Computed values

At the r²SCAN+rVV10 level, the reaction La-O-H* + Sn(NMe2)4 → La-O-Sn(NMe2)3* + HNMe2 (next cycle's ligand exchange; following O-H* + LaCp3 → O-La(C5H5)2* + CpH and then O-La(C5H5)2* + H2O → O-La(C5H5)(OH)* + CpH and then O-La(C5H5)(OH)* + H2O → O-La(OH)2* + CpH; the grafted La is bonded to two O and two OH of the surface) on (101) face of α-cristobalite (SiO₂) bearing 4.9 single silanols (≡Si–OH) per square nanometre (cell area 1.63 nm²) (remark: the reference surface relaxed to a lower form; the starting fragment isn't quite the equation's) shows a length of the new Sn-O bond in the product of 2.02 Å.